* Sr$_2$AgAuP$_2$ (space group P-6m2): r²SCAN imaginary dielectric function ε$_2$ (interband only) at 3 eV 13, imaginary dielectric function ε$_2$ (interband only) at 5 eV 7.4
* SrCoN3 (space group Cmcm): r²SCAN NN N–N separation 1.20 Å, closest Co–N contact distance 1.79 Å, closest Sr–N contact distance 2.71 Å
* YSc$_3$Ni$_4$ (space group R-3m): r²SCAN unscreened free-carrier plasma energy ħω_p 4.78 eV, minimum Drude plasma frequency over polarization directions 4.53 eV, energy of the lowest-lying plasmon 13.36 eV, plasmonic FOM (−Re ε/Im ε) at 633 nm 0.19, total solar absorptance of an opaque surface 40 %, T$_{vis}$ of a 10 nm film 43 %
* CsUNbO$_6$ (space group P2$_1$/c): r2SCAN+SOC valence-band spin-splitting energy 0.00 meV, valence-band spin-splitting strength α$_v$ 0.00 eV Å, CB spin splitting 0.00 meV, conduction band spin splitting parameter α$_c$ 0.00 eV Å
* Y$_3$Sc$_2$Sn$_3$ (space group P6$_3$/mcm): r²SCAN g(E$_F$) 0.49 per eV per atom
* Sr$_8$Sb$_4$OF$_2$ (space group I4/mmm): r2SCAN+rVV10 B$_0$ 47 GPa
* Y4O4Se3 (space group Amm2): r²SCAN avg. Bader charge (Y) 2.16 e, avg. Bader charge (O) -1.44 e, avg. Bader charge (Se) -0.96 e
* Bi$_2$CoTiO$_6$ (space group R3): r2SCAN+U B$_0$ 103 GPa
* Rb$_2$Cu$_3$PdF$_{12}$ (space group R-3m): r²SCAN E above hull 9 meV/atom, cohesive energy (E$_{coh}$) 3.62 eV atom⁻¹, mass density 4.17 g/cm³
* Na$_3$Y$_3$PtO$_8$ (space group R-3m): HSE06 calculated E$_g$ (direct) 3.56 eV, calculated E$_g$ (with SOC) 3.44 eV, calculated SOC-corrected minimum direct gap 3.44 eV
* NaBiSe$_2$ (space group R-3m): r2SCAN+rVV10 avg. Bader charge (Na) 0.85 e, avg. Bader charge (Bi) 1.19 e, avg. Bader charge (Se) -1.02 e
* Tl3Ac2PuSe6 (space group C2/m): r2SCAN+rVV10 average QTAIM atomic volume of Tl 32.6 Å³, average QTAIM atomic volume of Ac 25.9 Å³, average QTAIM atomic volume of Pu 22.2 Å³, average QTAIM atomic volume of Se 36.4 Å³
* Fe3O4 (space group P2/m): r2SCAN+U conduction-band density-of-states effective mass 3.5 m0, conduction band effective density of states N$_c$ at 300 K 1.7e+20 cm^-3, energy separation to the next conduction band of the same spin 0.00 eV, separation between E$_c$↑ and E$_c$↓ 0.58 eV, hole effective mass m$_h$* 3.3 m0, hole DOS effective mass 2.4 m0
* TlBiVI6 (space group P312): r2SCAN+U+rVV10 Weiss constant θ -4.0 K
* Cu3SnS4 (space group I-42m): r²SCAN copper 3d density of states at the Fermi energy per eV per copper atom 0.60, tin 5s density of states at the Fermi energy per eV per tin atom 0.012, tin 5p density of states at the Fermi energy per eV per tin atom 0.042, sulfur 3p density of states at the Fermi energy per eV per sulfur atom 0.47
* TiCo$_3$B$_2$ (space group P6/mmm): r²SCAN titanium 3d density of states at the Fermi energy per eV per titanium atom 0.56, cobalt 3d density of states at the Fermi energy per eV per cobalt atom 0.52, boron 2p density of states at the Fermi energy per eV per boron atom 0.16
* Cl4F2RuTl2 (space group C2/m, no. 12): r2SCAN+rVV10 ΔE to next VB (same spin) 0.47 eV
* BaNi(PO$_4$)$_2$ (space group P-3): HSE06 calculated electronic band gap 2.74 eV
* Ta$_4$AuAlC$_2$ (space group P-6m2): r²SCAN closest Ta–C contact distance 2.16 Å, closest Ta–Al contact distance 2.86 Å, closest Ta–Au contact distance 2.88 Å
* Rb$_4$Cu$_2$SbP (space group Amm2): r2SCAN+rVV10 conduction-band effective mass 0.44 m0
* C$_{18}$H$_{14}$CuN$_8$ (space group P-1): r2SCAN+rVV10 B/G ratio 3.04, longitudinal elastic wave velocity (v$_l$) 3.24 km/s, v$_t$ 1.55 km/s, Debye velocity 1.74 km/s, Debye temperature 236 K, theoretical minimum κ$_L$ 0.73 W/(m·K)
* lanthanum oxyselenide (space group I4/mmm): r²SCAN shear modulus 27.9 GPa, tensile modulus 74.6 GPa, Poisson coefficient 0.33, mass density 6.24 g/cm³, bulk modulus −V(∂P/∂V) 74.1 GPa, elastic anisotropy index Aᵁ 4.8
* CuFeIBr$_3$ (space group P1): r2SCAN+U+rVV10 EFG V$_{zz}$ (Cu) -1.04 ×10²¹ V/m², η of the EFG at Cu 0.24, modulus of the copper nuclear quadrupole coupling e²Qq/h 5.55 MHz, highest Cu NQR frequency 2.80 MHz, EFG V$_{zz}$ (Fe) 1.32 ×10²¹ V/m², η of the EFG at Fe 0.14
* Ca2Pd2GaAl (space group Ibam): r²SCAN unscreened plasma frequency 4.98 eV, RMS Fermi velocity 6.37 ×10⁵ m/s, ρ$_0$ × λ 13.5 ×10⁻¹⁶ Ω m², minimum plasma frequency 2.58 eV, maximum plasma frequency 5.83 eV, best-axis ρλ 10.0 ×10⁻¹⁶ Ω m²